C<sub>16</sub>H<sub>22</sub>O<sub>14</sub>P<sub>4</sub>Pr<sub>2</sub> (P-1)
functional: r2SCAN+rVV10 shifted to the HSE06 gap
refractive index at long wavelengths: 1.73
electronic permittivity: 2.99
refractive index at 589 nm: 1.76
birefringence at long wavelengths: 0.194
birefringence at 589 nm: 0.221
Abbe number: 33